compound, space group, case, theory, remark, result
SrCaAu2Zn, "Imm2, #44", uniaxial [001] strain of +2%, DFT-PBEsol, -, min. optical phonon freq. at Γ (imag. as negative) 55.56 cm⁻¹
Cd2MgSTe2, I-4m2, -, DFT (LDA), -, min. optical phonon freq. at Γ (imag. as negative) 35.10 cm⁻¹
TiIr, Cmmm, -, r²SCAN+rVV10, -, E_f -1.0 eV atom⁻¹
TiPtNiZn, "I-4m2, #119", -, DFT-PBEsol, -, average v_F 1.580 10⁵ m/s; G_VRH 66.51 GPa; E_Hill 179.4 GPa; C11 227.9 GPa; C12 184.8 GPa; C13 168.2 GPa
La2Rh4FeNiB2, I4/mmm, -, DFT-PBEsol, -, net magnetization 0.2 μB per atom
ordered In0.5Al0.5BP2, "Pm, #6", -, PET-OMat-S (machine-learned potential), -, E_f 0.0 eV atom⁻¹
ordered Hf0.5Zr0.5GeO4, "Cm, #8", under 10 GPa, DFT-HSE06, -, computed band-gap energy 5.9 eV
Ba2Ta2O7, Imma, on the lattice of Ba2Bi2O7, SevenNet-l3i5 (machine-learned potential), without LO-TO splitting, ω_max(Γ) 694 cm⁻¹
HfZrPtS6, P3m1, +0.75% biaxial strain in the (0001) plane, r²SCAN+D3(BJ), -, "E_strain 1.417 meV per atom; average in-plane normal stress (+ tensile, − compressive) 1.416 GPa"
K3AuSeS, "R3c, #161", -, r²SCAN+D3(BJ), -, computed lowest direct bandgap 2.852 eV
LiGaC, "F-43m, #216", -, TM, -, E_f 0.1 eV atom⁻¹
Ti2Ir2RhPt3, Fmmm, -, BLYP, -, density of states within about 0.4 eV of the Fermi energy 0.550 states/eV per atom
Dy2CN2O2, "P-3m1, #164", -, DFT-r2SCAN, -, density of states within about 0.2 eV of the Fermi energy 1.467 states/eV per atom; spin polarisation near the Fermi level -100 %; largest local magnetic moment (spin contribution) 4.830 Bohr magnetons
TaNb2SiC4, "P3m1, #156", -, rev-vdW-DF2, -, E_f 0.0 eV atom⁻¹
PbMg4Te3Se2, "C2/m, #12", -, DFT-PBEsol, -, B_0 53 GPa
Ru3ZnGe2, "P4/mmm, #123", -, DFT-HSE06, -, density of states within about 0.4 eV of the Fermi energy 0.386 states/eV per atom; highest Gamma-point phonon wavenumber of the calculated cell 270.9 cm⁻¹